Calculated properties

crystal; symmetry; system; functional; remark; result
BeZnSn2As4; I-4; -; PET-MAD-S 1.6 (machine-learned potential); -; formation energy -0.26 eV/atom
Zr3S3Se2Te; Cm; sheet, number of layers: 2; rev-vdW-DF2; -; density of states within about 0.2 eV of the Fermi level 0.173 states/eV per atom
Ag5Te2S; C2/c; -; PET-OMAD-S (machine-learned potential); -; formation energy 0.04 eV/atom
Sn3Se4; C2/m; (001)-oriented surface, t_film = 12.4 Å; r2SCAN; -; electron affinity 4.98 eV
CaYAuAg; F-43m; neutral Ag-on-Au antisite, 32-atom cell, from the pure elements; SCAN+rVV10; doubtful: it includes the strain energy of another functional's geometry; formation energy 1.31 eV
Au4CuSn3; P-6m2; nickel on the copper site (Ni_Cu), 1 out of 4; r2SCAN; -; substitution energy 0.61 eV
BaSrAu4; P6/mmm; (11-20)-oriented surface, t_film = 7.1 Å; PBEsol; -; density of states within about 0.2 eV of the Fermi level 0.314 states/eV per atom
BaCrSeO6; C2; neutral oxygen self-interstitial (O_i), 27 atoms/cell; r2SCAN; -; largest shift of a host atom 1.069 Å
Cr5Ir4; I4/mmm; -; r2SCAN; -; computed band gap 0.00 eV
Ba2Pt3Zn6; P-62m; (10-10)-oriented surface, t_film = 20.3 Å; PBEsol; -; surface energy 0.78 J/m2
Hf3Zr3MnSn2; P-62m; arsenic on the tin site (As_Sn), 25% As doping; HSE06; -; density of states within about 0.4 eV of the Fermi level 0.698 states/eV per atom
L11 PdAg; -; neutral vacant palladium site (Va_Pd), supercell size: 32 atoms, chemical potential limit: Pd-rich; SevenNet-l3i5 (machine-learned potential); -; formation energy 1.30 eV
Sr8Ca; I4/mmm; -; PBEsol; without LO-TO splitting; highest zone-center phonon frequency 115 cm-1
Ta3Mo; I4/mmm; neutral antisite tantalum on the molybdenum sublattice (Ta_Mo), 32 atoms/cell; r2SCAN; -; density of states within about 0.4 eV of the Fermi level 1.062 states/eV per atom
In2GaPAs2; Pm; sulfur on the arsenic site (S_As) (site 4 of 4), 1 out of 8; PET-OMat-S (machine-learned potential); -; substitution energy -0.49 eV
VMo2TaS8; P-6m2; neutral Ta interstitial, 36-atom cell; BEEF-vdW; -; "density of states within about 0.4 eV of the Fermi level 0.363 states/eV per atom; spin polarisation near the Fermi level -8.75 %; net spin moment of the cell 3.771 μB; largest spin moment on one atom 0.839 μB"
NaAuPbTe2; P-1; silver on the lead site (Ag_Pb), 1 out of 6; r2SCAN; -; "lattice constant a 4.975 Å; lattice constant b 7.882 Å; lattice constant c 8.215 Å; mean distance from the doped site to its 6 nearest neighbours 3.248 Å; change in volume per atom -2.092 %"
CaF2 (calcium fluoride); Pnma; titanium on the calcium site (Ti_Ca), 1 out of 8; DSH; -; "computed gap between filled and empty levels 6.793 eV; net spin moment of the cell 2 μB; largest spin moment on one atom 1.746 μB"
ZnInF6; R-3; (11-20)-oriented surface, t_film = 5.3 Å; r2SCAN+rVV10+SOC; doubtful: it includes the strain energy of another functional's geometry; surface energy 0.60 J/m2
SbTeCl; P3m1; neutral vacant chlorine site (Va_Cl), 27-atom simulation cell, with respect to the elemental phases; TM; doubtful: it includes the strain energy of another functional's geometry; formation energy 2.05 eV
MnNi3Ga2; P-3m1; (10-10)-oriented surface, t_film = 14.0 Å; r2SCAN; -; surface energy 1.82 J/m2
Ti3Ir2CuGaAl2; Amm2; -; HSE12s; -; computed band gap 0.00 eV
MgTa2Se2S2; Pnnm; -; PET-MAD-S 1.6+D3(BJ) (machine-learned potential); -; bulk modulus 80 GPa
La5Ni5Cu2; C2/m; strontium on the lanthanum site (Sr_La) (11-fold site), 1 out of 15; HSE06; -; density of states within about 0.4 eV of the Fermi level 0.511 states/eV per atom
Hf3Co2Zn3; P-62m; (10-10) surface, 17.4 Å film; HSE06; -; computed band gap 0.00 eV
NaAlSi; P4/nmm; neutral vacant sodium site (Va_Na), 24 atoms/cell; LDA; doubtful; density of states within about 0.4 eV of the Fermi level 0.179 states/eV per atom
SrNiTeO6; P312; (11-20)-oriented surface, t_film = 10.0 Å; HSE06; doubtful: the cells may be in different spin or electronic states, so their differences needn't come from the stated change; surface energy 1.36 J/m2
Gd2AgZn; P4/mmm; (110)-oriented surface, t_film = 5.1 Å; PBEsol; -; net magnetic moment 3.68 μB/atom
Lu4Rh7Ge6; Im-3m; neutral rhodium self-interstitial (Rh_i), 34 atoms/cell; r2SCAN+SOC; -; density of states within about 0.4 eV of the Fermi level 0.408 states/eV per atom
Sc2IrInO8; Cmmm; neutral vacant oxygen site (Va_O) (next to 1 In and 2 Sc), 24 atoms/cell; r2SCAN; -; density of states within about 0.4 eV of the Fermi level 0.446 states/eV per atom
TaNbCr2B4; Cm; -; MACE-MPA-0 (machine-learned potential); -; "transverse speed of sound in a polycrystal 4.439 km/s; elastic Debye temperature 680.8 K"
Al4B2N2AsP3; P1; -; HSE06; -; formation energy -0.61 eV/atom